First-principles data

Within r2SCAN meta-GGA, the (11-20) surface of La2ZnTiO6 in R-3 is found to have a specific surface energy of 1.12 J/m².
Within r2SCAN+rVV10, the Ru4CsAs3(001) surface in P4/mmm, No. 123 is found to have a specific surface energy of 0.49 J/m².
the barium zincate(10-10) surface in P3121, No. 152 was studied in r2SCAN+rVV10, where its specific surface energy equals 1.15 J/m².
The (331) surface of zinc-blende GaSb in F-43m was studied in r2SCAN+rVV10 (remark: may be polar), where its specific surface energy equals 0.85 J/m².
the indium(I) chloride(211) surface in P4/nmm, No. 129 was studied in r2SCAN+rVV10, where its specific surface energy equals 0.25 J/m².
the indium arsenate(001) surface in I41/a, No. 88 was studied in r2SCAN+rVV10, where its specific surface energy equals 0.88 J/m².
Within r2SCAN meta-GGA, the NiHo2BaO5(201) surface in P4/mbm, No. 127 (spin-paired calculation) is found to have a specific surface energy of 1.69 J/m².
Within r2SCAN+rVV10, the IrThSi3(101) surface in I4mm, No. 107 is found to have a specific surface energy of 1.79 J/m².
Within r2SCAN+rVV10, the (001) surface of Tl2Si4O9 in C2 is found to have a specific surface energy of 0.30 J/m².
The (100) surface of TlZnGaS4 in I-4 was studied in r2SCAN+rVV10, where its specific surface energy equals 0.63 J/m².
Within r2SCAN+rVV10, the CuNiH(110) surface in P4/mmm, No. 123 (spin-paired calculation) is found to have a specific surface energy of 1.98 J/m².
The (001) surface of K2Cu3Se3 in P4/nmm was studied in DFT (PBE), where its specific surface energy equals 0.06 J/m².
Within r2SCAN meta-GGA, the (110) surface of BaSm2PtO5 in P4/mbm is found to have a specific surface energy of 1.46 J/m².
The (001) surface of TiO(SeO4) in P4/n was studied in r2SCAN+rVV10, where its specific surface energy equals 0.57 J/m².
the A15 AlMo3(100) surface was studied in r2SCAN meta-GGA, where its specific surface energy equals 2.96 J/m².
Within r2SCAN meta-GGA, the Os2ZrSc(110) surface in Fm-3m, No. 225 is found to have a specific surface energy of 2.53 J/m².
the chromium disilicide(103) surface in I4/mmm, No. 139 (spin-paired calculation) was studied in DFT (PBE), where its specific surface energy equals 2.25 J/m².
Within DFT (PBE), the CsCl-type rhodium aluminide(210) surface is found to have a specific surface energy of 2.13 J/m².
Within r2SCAN meta-GGA, the MoB2P4(0001) surface in P63/mmc, No. 194 is found to have a specific surface energy of 2.07 J/m².
the InCa(110) surface in Pm-3m, No. 221 was studied in r2SCAN meta-GGA, where its specific surface energy equals 0.69 J/m².
Within r2SCAN meta-GGA, the Co2YbGe2(001) surface in I4/mmm, No. 139 (different cut, spin-unpolarized) is found to have a specific surface energy of 1.46 J/m².
the VLa2LiO6(0001) surface in R-3, No. 148 (same facet, different termination) was studied in r2SCAN meta-GGA (remark: may be polar), where its specific surface energy equals 1.04 J/m².
the thorium monoxide(111) surface in Fm-3m, No. 225 was studied in r2SCAN+rVV10, where its specific surface energy equals 1.45 J/m².
The (131) surface of Cs2YbI2Br2 in Cmmm was studied in r2SCAN+rVV10 (remark: may be polar), where its specific surface energy equals 0.36 J/m².